First-principles data

Compound; Space group; Case; Method; Remark; Result
Ta2NbW13; No. 38; -; LDA; -; density of states within about 0.4 eV of the Fermi level 0.424 states/eV per atom
CaSnN2; No. 122; O atom occupying a N lattice site, 1 out of 16; LDA; -; substitution energy -1.66 eV
FrCdP; P4/nmm; -; PET-MAD-S 1.6+D3(BJ) (machine-learned potential); without LO-TO splitting; highest zone-center phonon frequency 255 cm-1
Nb8Mo; No. 139; -; PBEsol; -; lowest optical phonon at the zone centre (negative if imaginary) 118.4 cm⁻¹
Ba2Au2SnAs; P-6m2; neutral Au vacancy (next to 3 As), 24-atom cell; MS0; -; density of states within about 0.4 eV of the Fermi level 0.533 states/eV per atom
SrHOI; No. 12; La atom occupying a Sr lattice site, 1 out of 8; BLYP; doubtful: the moment doesn't fit the electron count, so bands are partly filled on this k-mesh; "net spin moment of the cell 0.887 μB; largest spin moment on one atom 0.384 μB"
MnFe5GeGa; No. 38; -; HSE06; -; theoretical band gap 0.00 eV
Ti2Ru3IrAl2; No. 123; Co atom occupying a Ru lattice site (next to 4 Al and 4 Ti), 1 out of 12; HSE06; -; substitution energy 1.17 eV